pristine Cu$_{2}$O(111), surface O atom (bonded to 2 Cu, and to Si of the adsorbate; 0.1 Å above the adsorbate-free surface's top heavy atom) beside reacted Si2H6 (split into SiH3 (on Cu and O) and SiH3 (on Cu)), coverage 0.81 per nm² / r2SCAN ΔSCF on r2SCAN+rVV10 geometries (remark: its lab check passed, but had no case like this; another termination may be more stable; the surface is metastable, as it has a lower form; includes a rearrangement of the slab; other products may be lower) / O 1s binding energy (referenced to the vacuum level of the adsorbate-free surface, calibrated to one measured line) 536.28 eV / XPS chemical shift of O 1s from the substrate component 0.54 eV / initial-state contribution to the O 1s core-level shift relative to the substrate peak -0.25 eV / screening component of the substrate-referenced oxygen 1s binding-energy shift 0.79 eV
Q³ α-cristobalite SiO$_{2}$(101) surface (4.9 SiOH nm⁻²), band of the Si-O stretch of OH bonded to Si (mixed with the motion of the slab's own bonds; the higher in wavenumber of 2 such; one mode per cell) at the reacting site after the step O-Ru(C5H5)* + H2O → O-Ru(OH)* + CpH (earlier: RuCp2 binds at O-H and loses Cp as CpH), 1.6 nm² cell / r2SCAN+rVV10 (remark: such values missed their lab check in r2SCAN+rVV10; the product may have lower forms) / wave number (harmonic) 1042 1/cm / harmonic frequency with H replaced by D 1011 1/cm
Al$_{2}$SiO$_{5}$ glass, one Ne atom, at one cell's lowest site, centred 2.62 Å from the nearest atom of the undisturbed glass, closest contact Ne to O 2.66 Å / r2SCAN+rVV10 (remark: not checked against measurements; a learned potential made the glass) / solution energy (relative to the free gas, negative if bound) -0.12 eV / vibrational zero-point contribution to the solution energy E$_{sol}$ 0.02 eV
amorphous Ga-Zn oxide (Ga:Zn = 1:2), O atom (neighbours Ga at 1.87 Å (which has 4 O), Zn at 2.01 Å (4 O), Zn at 2.06 Å (4 O), Zn at 2.12 Å (5 O)), defect-free, quenched sample 4, 1 eV broadening, energy scale calibrated to ZnO's measured peak / LAK with a full core hole on r2SCAN geometries (remark: such values missed their lab check; a learned potential made the glass) / O K-edge absorption onset at a cross section of 0.25 Mb 532.11 eV / centroid energy of the O K-edge absorption spectrum between 528 and 548 eV 538.58 eV / O K-edge XANES peak energy (peak 1 of 3) 534.1 eV / E$_{peak}$ (O K-edge XAS, 2nd of 3 peaks) 539.6 eV / O K-edge XAS peak energy E$_{peak}$ (3rd of 3) 542.0 eV
H$_{2}$_ads → 2 H_ads on Mo(110) (CO precoverage = 12.5 nm⁻²), 1.12 nm² cell / harmonic transition-state theory on r2SCAN+rVV10//rev-vdW-DF2 (remark: the same calculation in rev-vdW-DF2 missed its lab check on clean surfaces' barriers; getting through the layer probably has a higher barrier) / 300 °C reverse rate constant per site at unit coverages, log10(k/s⁻¹) -5.6
C-type Dy$_{2}$O$_{3}$, boron at an interstitial site (B$_\text{i}$), with the pure elements as reservoirs / HSE06 (remark: a lower state may be missing; the guest's 4f shell is frozen; not checked against measurements) / defect formation energy ΔH$_{D}$,q (q = -2, E$_{F}$ = E$_{V}$) 13.64 eV / defect formation energy ΔH$_{D}$,q (q = -3, E$_{F}$ = E$_{V}$) 19.08 eV
a-GaZnO (Ga:Zn = 2:1), O atom (bonded to 3 Ga and 1 Zn; to 2 Ga and 1 Zn without the defect; 3.85 Å from the defect) at interstitial H (charge -1; as H on metal; nearest metals Ga at 1.5 Å, Zn at 2.4 Å, Ga at 2.5 Å, Ga at 2.9 Å and Ga at 3.3 Å) / r²SCAN (remark: not checked against measurements; a learned potential made the glass; usually not the lowest form at this charge; without the cell's charged background, about 0.2 eV higher per unit of positive charge; with the core hole its sign may differ) / initial-state O 1s core-level binding energy shift relative to the O average in the defect-free film 0.19 eV / initial-state contribution to the O 1s binding energy shift, referenced to the same atom with no defect present 0.03 eV
C$_{2}$H$_{6}$/Cu(100), clean surface, coverage 0.99 per nm², intact / rev-vdW-DF2 (remark: the same calculation in r2SCAN+rVV10 missed its lab check) / ΔE$_{ads}$ (negative means binding) -0.22 eV
Ge dangling bond back-bonded to two Ge and one O near the Al$_{2}$O$_{3}$/Ge(001) interface, 0.3 Å into the Ge from interface 2, the lower (001) face of Ge against Al2O3, total charge 0, reaction: Ge-H → bare Ge + H on a nearby anion / RPBE (remark: one path at one site in one model; the products have a lower arrangement; not checked against measurements) / activation energy for the reverse reaction, E$_{a}$,r 0.45 eV / ΔE$_{rxn}$ -0.04 eV
a single Ag adatom at an A step (with a square microfacet) of Rh(111) / r2SCAN+rVV10 (remark: this method missed its lab check on metal adatoms; the slab's magnetism may be an artefact) / step-foot adsorption energy, E$_{ads}$ = E(slab+atom) − E(slab) − E(atom) -3.544 eV
the reactant complex of the gas-phase abstraction Al(CH3)3 + CF3 → Al(CH2)(CH3)2 + CHF3, doublet / ωB97X-D3(BJ) / entropy relative to the separated reactants at 298 K and 1 bar -144.2 J/(mol K) / Al–C distance for the extra bond between the two reactants 2.62 Å / bond order (Mayer) of the additional Al···C bonding interaction between the reactants 0.16 / Hirshfeld partial charge summed over the first reactant's atoms -0.16 e / net spin population on the first reactant fragment 0.14
FeCl2(10-14), reaction Fe* + NH3(g) → Fe(NH3)* at a top Fe atom (originally bonded to 5 Cl), 1.50 nm² cell / RPBE//r2SCAN+rVV10 (remark: not checked against measurements; its electronic state is in doubt) / energy change on ligand uptake -0.59 eV
hydrogen interstitial defect in amorphous In-Ga-Zn oxide of metal composition In:Ga:Zn = 2:3:1, 174-atom sample no. 3 / HISS + transition-state theory with r2SCAN prefactors (remark: a learned potential made the glass; the activation energy is too high, to judge by measurements) / base-10 logarithm of the diffusivity prefactor D$_{0}$ in cm²/s in the +1 charge state, 100–400 °C -1.0
polar Pca2₁ phase of Hf$_{0.5}$Zr$_{0.5}$O$_{2}$ with 6.25 cat.% Ba and compensating vacancies on 3.12% of O sites, (111) film at 0% biaxial strain, one quasi-random Hf15Zr15Ba2O62 cell, lowest unconstrained path found for polarization reversal in 32 formula units / r²SCAN (remark: not checked against measurements; the path passes a structure below both polar states) / energy barrier for polarization reversal 28.5 meV per formula unit
cubic Sc$_{2}$O$_{3}$, nitrogen-zirconium pair (N$_\text{O}$–Zr$_\text{Sc}$), charge 0, on the Sc site with 6 O at 2.08 to 2.16 Å / r²SCAN / mean QTAIM charge q(O) of 2 atoms 2.3 Å from the centre of the defect -1.38 e / Bader charge on a single O atom at 2.5 Å from the defect centre -1.38 e / mean QTAIM charge q(Sc) of 2 atoms 2.5 Å from the centre of the defect 2.04 e / Bader charge on a single O atom at 2.6 Å from the defect centre -1.39 e / Bader charge on a single Sc atom at 2.8 Å from the defect centre 2.04 e / Bader charge on a single O atom at 3.0 Å from the defect centre -1.39 e
fluorinated monoclinic HfO2(-111), with 18.3 F per nm², after adding 3.1 HF per nm², one impact of a neutral 25 eV Ar atom, incident along the normal, aimed at a point 0.1 Å from the highest Hf atom, on a line that passes 0.82 Å from F 1.7 Å above the top and 0.10 Å from Hf at the top, slab at 0 K / RPBE molecular dynamics (remark: not checked against measurements; one trajectory, not a mean) / number of slab bonds broken and not re-formed between the remaining atoms after relaxation 2 / number of bonds newly made in the slab between the atoms left, after relaxation 2
freestanding ZrO$_{2}$ membrane with ($\bar{1}$11) faces and 6 cation layers, derived from the monoclinic P21/c polymorph, with 2 H2O taken up on each face, doped with 1 Si for Zr per 44 Å² cell, dopants in the second cation layer / PBEsol on r2SCAN+rVV10 geometries (remark: the same calculation in r2SCAN+rVV10 missed its lab check) / seg. energy vs. mid-slab position (negative = favourable) -0.478 eV per Si
Ca-substituted Ruddlesden-Popper Sr$_{5}$Ti$_{4}$O$_{13}$ (1 Ca on Sr sites per 2 f.u.), stress-free, space group P1, the ideal Ruddlesden-Popper cell's axes a ≤ b, single domain at 0 K and fixed strain / PBEsol (remark: the same calculation in r2SCAN+rVV10 missed its lab check; the cell is polar, so this may be a frozen ferroelectric's response) / effective k value along a over ±1 MV/cm 186 / ΔP$_{a}$ at E = 1 MV/cm (stiffer polarity) 14.54 μC cm⁻² / stored energy density ∫E dP from 0 to 1 MV/cm along a, in the stiffer sense 4.87 J/cm³ / induced polarization along the a axis at 1 MV/cm for the softer field polarity 18.23 μC cm⁻² / volumetric energy density on charging to 1 MV cm⁻¹ in the dielectrically softer sense along a 5.38 J/cm³
Al$_{7}$BN$_{8}$ (Cm), cobalt atom occupying an aluminum lattice site (Co$_\text{Al}$), an ordered alloy, on the 4b site with 4 N neighbours at a mean 1.90 Å / r²SCAN / net atomic charge of Co from Bader analysis, defect charge state +3 1.25 e / net atomic charge of Co from Bader analysis, defect charge state +2 1.30 e / net atomic charge of Co from Bader analysis, defect charge state 0 1.31 e / net atomic charge of Co from Bader analysis, defect charge state -1 1.06 e / net atomic charge of Co from Bader analysis, defect charge state -2 0.58 e
(010)-cut slab of θ-Al$_{2}$O$_{3}$ (C2/m) with 10 cationic layers and vacuum on both sides, indexed on a 11.8 × 2.9 × 5.6 Å cell, with 6 H2O taken up on each face per 64 Å² cell / one-shot HSE06 on r2SCAN+rVV10 orbitals and geometries (remark: not checked against measurements) / total energy referenced to the bulk alpha phase (corundum structure, R$\bar{3}$c) and isolated H$_{2}$O molecules (T = 0 K) 3.8 meV per cation / energy of the parent crystal relative to bulk α (corundum, R$\bar{3}$c) 45.1 meV per cation
the reaction SiHCl3* → SiCl3* + H* on Ni/Si-terminated NiSi(111) precovered with 1.9 Me-amd per nm², 1.54 nm² cell, Me-amd: N,N'-dimethylacetamidinate / rev-vdW-DF2 (remark: this method missed its lab check on clean surfaces' barriers; the layer rearranges into a higher form than its reference, and a lower one may exist; the search may have missed a lower arrangement of the layer; any barrier to entering the layer is left out) / apparent activation barrier, referenced to the gas-phase reactant -0.08 eV
alpha-GaN, aluminum-lithium pair (Al$_\text{Ga}$–Li$_\text{Ga}$), charge -1, spin 1/2, about C1 symmetry, nucleus: Li with 3 N at 1.96 to 1.98 Å, part of the defect, 2.45 Å from the atom with the most spin / HSE06 / ⁷Li isotropic hyperfine coupling constant -6.40 MHz / anisotropic ⁷Li hyperfine constant b (A∥ = a + 2b) 2.45 MHz / C$_{Q}$(⁷Li) -0.40 MHz / asymmetry of the EFG tensor 0.06 / spin-up minus spin-down electron count in the atom's Voronoi cell 0.018 electrons / local s-channel spin population (PAW-sphere projection) -0.001 electrons
clean Si(100)-p(2×2) buckled-dimer surface after addition of 6.8 Br atoms per nm², recoil ejection of SiBr from the surface, kick along the outward normal to the group SiBr as a whole, which has 3 Si-Si bonds to the surface and whose Si lies 2.10 Å below the highest atom, 1.18 nm² cell at 0 K / HSE06 on r2SCAN geometries (remark: the same calculation in r2SCAN missed its lab check on differences between elements' cohesive energies) / energy cost of removing a neutral SiBr group with both fragment and surface held rigid 6.19 eV
tetragonal ZrO$_{2}$ in P42/nmc with La at 6.25% of the cation sites, compensating O vacancies at 1.56% and non-compensating O vacancies at 3.12% of the O sites, stress-free, one quasi-random Zr30La2O61 cell / r²SCAN (remark: not checked against measurements) / longest edge of the pseudocubic cell 5.237 Å
gaseous SnF3, name: tin trifluoride / G0W0@ωB97X-D3(BJ)//ωB97X-D3(BJ) (remark: not checked against measurements) / E$_{B}$ of occupied level 7 (numbered from the HOMO, degenerate levels grouped) 18.8 eV / E$_{B}$ of occupied level 8 (numbered from the HOMO, degenerate levels grouped) 36.0 eV / E$_{B}$ of occupied level 9 (numbered from the HOMO, degenerate levels grouped) 36.6 eV
the aqueous cleavage of the Si-H bond of Si(SiH3)F2-H (a cluster model of silicon) by water (helped by NH3), 3 further explicit waters, etchant at 1 mol/L, associative path / ωB97M-V/C-PCM//B3LYP-D4 (remark: this method missed its lab check) / Δ‡G at 25 °C (greatest increase from the reactants or any preceding local minimum) 57.2 kJ/mol / per-bond log10 TST rate (rate in s⁻¹) for 1 M etchant at T = 25 °C 2.8
(V_O + 2H) defect near the interface of orthorhombic Hf$_{0.5}$Zr$_{0.5}$O$_{2}$(100) on an amorphous Al$_{2}$O$_{3}$ layer, 0.7 Å into the amorphous Al2O3 from interface 1 / HISS (remark: one site in one model; a lower structure may be missing; not checked against measurements) / passivation energy gain relative to 2 free H atoms (positive = bound), for charge +2 both with and without the added atoms 4.62 eV / binding energy (positive if bound) relative to 2 free H atoms (Fermi level at mid-gap of orthorhombic Hf0.5Zr0.5O2) 4.62 eV
the aqueous cleavage of the Ge-O bond of Ge(OH)3-OSiH3 (a cluster model of SiGe's oxide) by HF, 1 further explicit water, etchant at 1 mol/L, associative path / ωB97M-V/C-PCM//B3LYP-D4 (remark: this method missed its lab check) / Δ‡G at 25 °C (greatest increase from the reactants or any preceding local minimum) 44.8 kJ/mol / per-bond log10 TST rate (rate in s⁻¹) for 1 M etchant at T = 25 °C 4.9
pre-reaction complex of the gas-phase oxidative addition Ru(CO)$_{3}$ + PH$_{3}$ → RuH(PH$_{2}$)(CO)$_{3}$, singlet / ωB97X-D3(BJ) / entropy relative to the separated reactants at 298 K and 1 bar -152.9 J/(mol K) / Hirshfeld partial charge summed over the first reactant's atoms -0.19 e
Hf (P63/mmc), interstitial Cr / PBEsol on r2SCAN geometries (remark: not checked against measurements) / heat of solution of Cr from bulk chromium 2.57 eV
hydroxylated β-Ga$_{2}$O$_{3}$(010) at a terminal OH coverage of 5.8 nm⁻² and a bridging OH coverage of 5.8 nm⁻², O atom (in HO2; bonded to H and O) of the adsorbed product of the step OH* + H2O2 → OOH* + H2O, coverage 0.73 per nm² / r2SCAN on r2SCAN+rVV10 geometries (remark: the product may have lower forms) / ground-state partial charge on O from Bader analysis -0.67 e
hexagonal La2O3 (P-3m1), Y on La's site next to Zr on La's site, charge 0, spin 1/2, about Cs symmetry, nucleus: Zr with 5 O at 2.06 to 2.13 Å, part of the defect and with the most spin / DD-PBE0 on HSE06 geometries (remark: this charge is never the stable one; the isotropic part is numerically unsure by about 3 MHz; the isotropic part lacks core polarization) / ⁹¹Zr isotropic hyperfine coupling constant 0.83 MHz